{"formula": "adsorbed CO on bare Pd(111)", "case": "molecularly adsorbed at 0.95 per nm²", "xc": "vdW-DF2", "shortest bond from adsorbate C to surface Pd [Å]": 2.13}